[GGA-PBEsol] monoclinic Mg2Ca2Sr2Sb2AsP (space group Cm, #8): longitudinal acoustic velocity (polycrystalline average) = 4.386 km s⁻¹, polycrystalline transverse sound velocity = 2.586 km s⁻¹, Debye temperature derived from elastic moduli = 281.8 K
[HSE] CsYIn2BrCl5 (space group P1): longitudinal acoustic velocity (polycrystalline average) = 1.803 km s⁻¹, polycrystalline transverse sound velocity = 0.875 km s⁻¹, Debye temperature derived from elastic moduli = 86.68 K
[DFT-LDA] Ga2AlAs3 (space group C2221): longitudinal acoustic velocity (polycrystalline average) = 5.238 km s⁻¹, polycrystalline transverse sound velocity = 3.033 km s⁻¹, Debye temperature derived from elastic moduli = 356.3 K
[PET-OMat-S (machine-learned potential)] cubic rubidium orthovanadate (space group P-43m, #215): longitudinal acoustic velocity (polycrystalline average) = 3.568 km s⁻¹, polycrystalline transverse sound velocity = 1.615 km s⁻¹, Debye temperature derived from elastic moduli = 189.0 K
[GGA-PBEsol] monoclinic LaAcCs2Se2S2 (space group P2/m, #10): longitudinal acoustic velocity (polycrystalline average) = 3.449 km s⁻¹, polycrystalline transverse sound velocity = 1.937 km s⁻¹, Debye temperature derived from elastic moduli = 197.1 K
[GGA-PBEsol] orthorhombic RhCoLa2Si6 (space group Amm2, #38): longitudinal acoustic velocity (polycrystalline average) = 6.133 km s⁻¹, polycrystalline transverse sound velocity = 3.506 km s⁻¹, Debye temperature derived from elastic moduli = 451.2 K
[PET-OMat-S (machine-learned potential)] InB3AsPSb2 (space group P1): longitudinal acoustic velocity (polycrystalline average) = 5.485 km s⁻¹, polycrystalline transverse sound velocity = 3.224 km s⁻¹, Debye temperature derived from elastic moduli = 400.8 K
[PET-OMAD-S (machine-learned potential)] cubic HgBaRbAs (space group F-43m, #216): longitudinal acoustic velocity (polycrystalline average) = 2.739 km s⁻¹, polycrystalline transverse sound velocity = 1.571 km s⁻¹, Debye temperature derived from elastic moduli = 163.1 K
[GGA-PBEsol] monoclinic Al3InAs2SbP (space group Pm, #6): longitudinal acoustic velocity (polycrystalline average) = 5.123 km s⁻¹, polycrystalline transverse sound velocity = 2.841 km s⁻¹, Debye temperature derived from elastic moduli = 322.5 K
[GGA-PBEsol] orthorhombic VTiGe (space group Ima2, #46): longitudinal acoustic velocity (polycrystalline average) = 6.809 km s⁻¹, polycrystalline transverse sound velocity = 4.006 km s⁻¹, Debye temperature derived from elastic moduli = 540.0 K
[SG4] orthorhombic ZnBeS2 (space group Pmc2_1, #26): longitudinal acoustic velocity (polycrystalline average) = 6.503 km s⁻¹, polycrystalline transverse sound velocity = 3.591 km s⁻¹, Debye temperature derived from elastic moduli = 468.2 K
[PET-OMat-S (machine-learned potential)] cubic PbGaFe (space group F-43m, #216) (remark: not the ground state): longitudinal acoustic velocity (polycrystalline average) = 2.717 km s⁻¹, polycrystalline transverse sound velocity = 0.771 km s⁻¹, Debye temperature derived from elastic moduli = 95.41 K
[GGA-PBEsol] monoclinic ordered Sn0.375Ge0.25Si0.375 (space group Cm, #8): longitudinal acoustic velocity (polycrystalline average) = 4.877 km s⁻¹, polycrystalline transverse sound velocity = 2.822 km s⁻¹, Debye temperature derived from elastic moduli = 315.4 K
[PET-OMat-S+D3(BJ) (machine-learned potential)] cubic PbPtYLi (space group F-43m, #216): longitudinal acoustic velocity (polycrystalline average) = 3.790 km s⁻¹, polycrystalline transverse sound velocity = 2.102 km s⁻¹, Debye temperature derived from elastic moduli = 260.8 K
[GGA-PBEsol] monoclinic Al2Pt3Ni5 (space group Pm, #6): longitudinal acoustic velocity (polycrystalline average) = 5.069 km s⁻¹, polycrystalline transverse sound velocity = 2.420 km s⁻¹, Debye temperature derived from elastic moduli = 350.2 K
[PET-OMAD-S (machine-learned potential)] cubic CuPtScMg (space group F-43m, #216): longitudinal acoustic velocity (polycrystalline average) = 4.360 km s⁻¹, polycrystalline transverse sound velocity = 2.155 km s⁻¹, Debye temperature derived from elastic moduli = 285.7 K